| Formula | Space group | Theory | Result | lab value |
|---|---|---|---|---|
| K2 Mg1 S4 Sn1 | I-4 | r²SCAN+rVV10 | density 2.66 g/cm³; energy above competing phases 15 meV/atom; cohesive energy 3.67 eV/atom | - |
| TlHgAsS3 | Cmce | r²SCAN+rVV10 | density 6.36 g/cm³; energy above competing phases 1 meV/atom; cohesive energy 2.86 eV/atom | TlHgAsS3 (christite, P21/c): density = 6.37 g/cm³ (X-ray cell) |
| Dy1 Ni5 P2 | Immm | r2SCAN | density 8.47 g/cm³; energy above competing phases 10 meV/atom; states at Fermi level 0.73 per eV per atom | - |
| In3SbS6 | P21/m | r²SCAN+rVV10 | density 4.76 g/cm³; energy above competing phases 32 meV/atom; cohesive energy 3.55 eV/atom | - |
| Rh5AgZn6 | Immm | r2SCAN | density 10.35 g/cm³; energy above competing phases -4 meV/atom; cohesive energy 3.66 eV/atom; states at Fermi level 0.38 per eV per atom | - |
| N2 Si1 Ti4 | P6₃/mmc | r2SCAN | density 4.75 g/cm³; energy above competing phases 153 meV/atom; cohesive energy 6.04 eV/atom; states at Fermi level 0.49 per eV per atom | - |
| Al31 Bi16 Cu1 Sb16 | C2 | r²SCAN+rVV10 | density 5.30 g/cm³; energy above competing phases 50 meV/atom; cohesive energy 3.29 eV/atom; states at Fermi level 0.20 per eV per atom | - |
| Ni3In2Se2 | R-3m | PBEsol | density 8.06 g/cm³; energy above competing phases -37 meV/atom; states at Fermi level 0.58 per eV per atom | - |